With hybrid DFT (HSE06), we obtain for a (0001)-oriented surface of hexagonal MoGe2 [P6222, no. 180] (9.0 Å film) a work function of 4.18 eV.
With HSE03, we obtain for a (010)-oriented surface of monoclinic CsCl2 [C2/m, no. 12] (4.7 Å film) an electron affinity χ of 3.36 eV.
Calculations on the neutral point defect La_Mg in tetragonal Mg2LaPt2 [P4/mmm, no. 123] (30-atom cell, from the pure elements) with DFT-PBEsol yield a formation energy of 0.91 eV.
With mTASK, we obtain for a (10-10) film of Pd4Cu3Ga2 (about 7 Å thick (on the ordered crystal's own axes)) a D(E) averaged from about 0.2 eV below to about 0.2 eV above EF of 0.309 states/eV per atom.
Calculations on SrCaMo2O8 [I-4] with DFT (r2SCAN) yield a shear modulus (VRH average) of 37.82 GPa, a Young's modulus (Voigt–Reuss–Hill average) of 97.77 GPa, an energy of mixing ΔE_mix (reference states: SrMoO4 and CaMoO4, both in space group I41/a) of 7.845 meV/atom, a Poisson's ratio νH in the Hill approximation of 0.293, a longitudinal wave speed cL in a polycrystal of 5.371 km/s and a vt (polycrystal) of 2.908 km/s.
With SCAN, we obtain for SrPdPO5 [C2/c] a D(E) averaged from about 0.4 eV below to about 0.4 eV above EF of 0.457 states/eV per atom.
Calculations on the point defect Co_S (site 1 of 3) in monoclinic HfS3 [P21/m, no. 11] (1 in 24) with r2SCAN+D3(BJ) yield a total spin magnetic moment of the cell of 1 μB and a maximum site-projected spin moment of 1.484 μB.
With DFT-PBEsol, we obtain for Ga2SSe2 [Cm] (remark: doubtful: it relaxed to a cell whose proportions differ from the given one's by over 8%) a bulk modulus K of 33 GPa.
Calculations on trigonal Nb2W3Mo4 [P-3m1, no. 164] with PET-MAD-S 1.6 (machine-learned potential) yield a mean atomic volume of 16.2 Å³/atom.
Calculations on LaY2In6 [P6/mmm] with PET-OMAD-S (machine-learned potential) yield a shear modulus (VRH average) of 25.07 GPa, a Young's modulus (Voigt–Reuss–Hill average) of 65.51 GPa, a C11 of 90.27 GPa, a C12 of 51.15 GPa, a C13 of 44.72 GPa and a C33 of 60.97 GPa.
Calculations on tetragonal Ta2VW3 [P4/mmm, no. 123] with DFT (r2SCAN) yield a ΔEf of -0.06 eV per atom.
Calculations on a (001)-oriented surface of orthorhombic InI2 [Pnna, no. 52] (5.5 Å film) with AM05 yield a VBM depth below vacuum of 6.01 eV.
With hybrid DFT (HSE06), we obtain for the point defect Pb_Ti in 1T-TiS2 (1 in 9) a calculated energy separation between the highest filled and lowest empty states of 0.199 eV.
With mBEEF, we obtain for the neutral point defect V_Br (3-fold site) in triclinic KAuBr6 [P-1, no. 2] (32-atom cell) a total spin magnetic moment of the cell of 1 μB and a maximum site-projected spin moment of 0.322 μB.
With DFT-PBEsol, we obtain for the (110) surface of Ta4WMo5 [P4/mmm] (4.5 Å film) a work function of 4.62 eV.
Calculations on the point defect Mo_Se in β-InSe (1 in 16) with r2SCAN+rVV10 yield a total spin magnetic moment of the cell of 2 μB and a maximum site-projected spin moment of 1.734 μB.
With rVV10, we obtain for the point defect Sb_Te in trigonal HfTiSe3Te [P3m1, no. 156] (1 in 4) a D(E) averaged from about 0.4 eV below to about 0.4 eV above EF of 0.459 states/eV per atom.
Calculations on the point defect Sn_Ca in CaGeO3 perovskite [Pnma, no. 62] (1 in 8) with HISS+SOC (remark: doubtful) yield a calculated largest spacing between adjacent energy levels near the Fermi level of 2.651 eV.
With hybrid DFT (HSE06), we obtain for the point defect Pb_Hf in hexagonal HfZr3N4 [P-6m2, no. 187] (1 in 4) a D(E) averaged from about 0.4 eV below to about 0.4 eV above EF of 0.212 states/eV per atom.
With DFT-PBEsol, we obtain for K2Hf2BrCl5 [Amm2] (remark: doubtful) a D(E) averaged from about 0.4 eV below to about 0.4 eV above EF of 0.350 states/eV per atom.
Calculations on Ir2ZnAl [P4/mmm] with DFT-PBEsol yield a C33 of 366.3 GPa, a C44 of 138.7 GPa, a Poisson's ratio νH in the Hill approximation of 0.287, a longitudinal wave speed cL in a polycrystal of 5.216 km/s, a vt (polycrystal) of 2.853 km/s and a Debye temperature (elastic) of 399.3 K.
Calculations on Fe substituting for Ag in hcp Ag [P63/mmc] (1 in 36) with r2SCAN-L (remark: doubtful) yield a total spin magnetic moment of the cell of 3.411 μB.
Calculations on Pb substituting for Al (site 3 of 7) in Al7As2Sb5 [R3m] (1 in 21) with BEEF-vdW (remark: doubtful) yield a total spin magnetic moment of the cell of 0.334 μB and a maximum site-projected spin moment of 0.038 μB.
Calculations on trigonal La3BiSe2 [P-3m1, no. 164] with DFT-PBEsol yield a bulk modulus K of 68 GPa.
Calculations on Ir2AuSi2 [I4/mmm] with PET-OMAD-S (machine-learned potential) yield a mean atomic volume of 15.0 Å³/atom.
With DFT-PBEsol, we obtain for Cr substituting for V in TaVGe [P-62m] (1 in 9) a D(E) averaged from about 0.4 eV below to about 0.4 eV above EF of 0.800 states/eV per atom, a degree of spin polarisation around EF of -16.17 %, a total spin magnetic moment of the cell of 7.603 μB and a maximum site-projected spin moment of 1.161 μB.
Calculations on Zn12SiGe5O24 [P1] with hybrid DFT (HSE06) (remark: doubtful: it includes the strain energy of another functional's geometry) yield a ΔEf of -1.75 eV per atom.
Calculations on the point defect Pb_Cu in trigonal Cu2Al3 [P-3m1, no. 164] (1 in 12) with PET-OMat-S (machine-learned potential) yield an energy of substitution of 3.32 eV.
Calculations on the point defect Hg_Al in cubic AlSb [Pa-3, no. 205] (1 in 16) with PET-OMat-S+D3(BJ) (machine-learned potential) yield an energy of substitution of 0.35 eV.
With DFT (r2SCAN), we obtain for the (100) surface of Ru3Ir [Imm2] (8.1 Å film) a D(E) averaged from about 0.2 eV below to about 0.2 eV above EF of 1.442 states/eV per atom.
With DFT-PBEsol, we obtain for a (110)-oriented surface of monoclinic In2V2O7 [C2/m, no. 12] (5.1 Å film) a calculated bandgap energy of 0.00 eV.
Calculations on PdTl2F5 [P4/mmm] with SCAN yield a D(E) averaged from about 0.4 eV below to about 0.4 eV above EF of 0.096 states/eV per atom.